Computed values

gas-phase reaction SiH₃N(CH₃)₂ + CH₃C(O)OH → SiH₃OC(CH₃)(O) + HN(CH₃)₂
functional: transition-state theory with Eckart tunneling on PBE0-D3(BJ)//ωB97X-D3(BJ)
remark: the same calculation in ωB97M-V missed its lab check on rates; overstated, as the saddle lies below the reactants
log10 of the high-pressure-limit rate constant (cm³ molecule⁻¹ s⁻¹) at 100 °C: -11.6
log10 of the high-pressure-limit rate constant (cm³ molecule⁻¹ s⁻¹) at 200 °C: -12.4
log10 of the high-pressure-limit rate constant (cm³ molecule⁻¹ s⁻¹) at 300 °C: -12.9
log10 of the high-pressure-limit rate constant (cm³ molecule⁻¹ s⁻¹) at 400 °C: -13.2

fluorinated anatase TiO2(101), with 5.2 terminal F and 5.2 bridging F per nm², after adsorbing 6.9 HF per nm², in-plane supercell area: 1.16 nm2
functional: r²SCAN+rVV10
remark: a rebuilt layer, which a real surface needn't reach
mean QTAIM (Bader) atomic charge of added H bonded to 1 O: 0.67 e
mean H-O bond length for added hydrogen bonded to 1 O: 0.981 Å